compound; system; method; remark; result
a-Al2O3 between two Mo(110) contacts (6.2 extra O/nm²); "O atom (bonded to 2 Al at 1.75 to 1.79 Å and 1 Mo at 2.15 Å; 2.2 Å into the amorphous Al2O3 from the electrode's outer plane) in a stack"; LAK ΔSCF on r²SCAN geometries; "atoms' shifts narrowly missed their lab check; one small model of the interface; the stack has a lower, rebuilt form; the shift's zero is unsure by a few tenths of an eV"; core-level O 1s binding-energy shift (relative to the mean line 3 to 5.5 Å from the metal in the amorphous Al2O3) -0.98 eV
As dangling bond (backed by one As, one Ga and one In) with added F near the interface of Al2O3 on As-terminated In0.5Ga0.5As(001); in the In0.5Ga0.5As layer, 1.3 Å from its lower arsenic-terminated (001) boundary with Al2O3 (interface 2); DFT (r2SCAN); "one site in one model; the site was built around H, so may be tight; a lower structure may be missing; the passivant doesn't stay bonded at the defect; the defect moves or rebonds away from this site; not checked against measurements"; "binding energy (positive if bound) relative to interstitial F 8.6 Å into the In0.5Ga0.5As (Fermi level at the VBM of In0.5Ga0.5As) 1.12 eV; binding energy (positive if bound) relative to interstitial F 8.6 Å into the In0.5Ga0.5As (Fermi level at mid-gap of In0.5Ga0.5As) 1.08 eV; binding energy (positive if bound) relative to interstitial F 8.6 Å into the In0.5Ga0.5As (Fermi level at the CBM of In0.5Ga0.5As) 1.08 eV"